First-principles data

1. ScSbO4 (space group Cmmm): MACE-MPA-0 (machine-learned potential) formation energy -2.50 eV per atom
2. NaBaAlH6 (space group F-43m): r2SCAN hole mass (harmonic mean over directions) 0.783 m_e
3. La2FeAlO6 (space group I4/m), +1.5% biaxial strain parallel to (001): HSE06 (remark: not the ground state; doubtful: two programs disagree under PBEsol) calculated band gap 3.50 eV
4. W2RuPt3Ni2 (space group Fmmm): PET-OMat-S (machine-learned potential) (remark: doubtful: the cell and its end members may not have kept one structure) energy of mixing from WRu2Ni and WPt2Ni in the P4/mmm structure -32.68 meV/atom
5. CsKIn2Pb2 (space group P4mm): SCAN+rVV10 (remark: doubtful) density of states within about 0.2 eV of the Fermi level 0.183 states/eV per atom
6. NaYSeTe (space group I2_12_12_1): r2SCAN+D3(BJ)-ATM calculated band gap 2.65 eV
7. NbZr2C (space group Cmcm): r2SCAN (remark: without LO-TO splitting) highest zone-center phonon 492 cm⁻¹
8. chalcopyrite ZnGeAs2, +1.2% biaxial strain parallel to (110): evGW0@r2SCAN calculated band gap 1.05 eV; vs experiment: unstrained ZnGeAs2 (I-42d): band gap = 1.15 eV
9. Pt4Pd6LiAu (space group I4/mmm): BEEF-vdW formation energy -0.12 eV per atom
10. NbPt2Ni (space group I-4m2): PBEsol lowest optical phonon at the zone centre (negative if imaginary) 131.1 cm⁻¹, resistivity from phonons at 300 K (in the basal plane) 17.02 μΩ cm, resistivity from phonons at 300 K (along c) 17.76 μΩ cm, electron-phonon coupling constant λ 0.303, electrons' mean free path at 300 K 8.451 nm
11. AlGa3TeSe2S (space group Pm): MS2 (remark: doubtful: it includes the strain energy of another functional's geometry) formation energy -0.58 eV per atom
12. CaLa2Ru (space group P4/mmm): HSE06 calculated band gap 0.00 eV